Simulation summary

## La2GaAl2Ge (Amm2, orthorhombic)
HSE results
volume: 24 Å3/atom